Simulation summary

crystal	space group	system	functional	remark	result	measured
Ni2AuZn	I4/mmm	-0.75% biaxial strain in the (001) plane	GGA-PBEsol	-	mean Fermi speed 2.983 10⁵ m/s; strain energy 0.527 meV per atom; average of the two in-plane principal stresses (tension taken as positive) -0.722 GPa	-
trigonal Pb3Sn3S4Se2	P3m1	-	r²SCAN	doubtful: the cells may differ in a second way, such as a distortion that only some of them made, so their differences needn't come from the stated change	length of lattice vector a 4.208 Å; c 20.86 Å; ρ 6.562 g/cm³; average nearest-neighbor distance ⟨dNN⟩ 2.897 Å; shortest Pb nearest-neighbour distance 2.894 Å; longest Pb–neighbour distance in the first coordination sphere 3.104 Å	-
rhombohedral Nb4WSe10	R3m	under biaxial strain of +1.5% in the (0001) plane	r²SCAN+rVV10	-	perpendicular strain ε⊥ along the (0001) normal -0.662 %	-
hexagonal HfBi	P6_3/mmc	-	LAK	-	formation enthalpy 0.14 eV/atom	-
B11 TiCu	-	-	GGA-PBEsol	-	density of electronic states g(E) within roughly 0.2 eV on either side of the Fermi level 0.604 states/eV per atom; mean Fermi speed 3.913 10⁵ m/s	-
monoclinic ordered Hf0.5Zr0.5SSe	Cm	-	optB88-vdW	-	computed direct gap Eg,dir 0.640 eV	-
trigonal Ti3Ru4Ni2Al3	P3m1	-	LAK	-	density of electronic states g(E) within roughly 0.4 eV on either side of the Fermi level 0.502 states/eV per atom	-
trigonal RbCrTe2O8	P-3	-	r²SCAN+SOC	-	magnetic moment per atom 0.25 Bohr magnetons per atom	-
orthorhombic CuGeO3	-	[001]–[100] shear strain: +1.5%	OFR2	doubtful: the run may have ended in a false, metastable or unconverged electronic or spin state	density of electronic states g(E) within roughly 0.2 eV on either side of the Fermi level 0.304 states/eV per atom; spin polarisation in the vicinity of the Fermi level 1.41 %; largest local spin magnetic moment μ_spin 0.638 μB	-
Rh2O3(II)-type In2O3	-	[001]–[010] shear strain: +2.4%	TPSS	-	effective mass of electrons 0.14 m_e	unstrained In2O3 (Ia-3): electron mass = 0.3 m_e (density-of-states)
triclinic Y3LuS4Te2	P1	Cm-ordered	optB88-vdW	doubtful: it includes the strain energy of another functional's geometry	energy relative to the C2 ordering 0.166 meV per atom	-
tetragonal Al7P5As2	I-4m2	-	GGA-PBEsol	doubtful	effective mass of electrons 0.42 m_e	-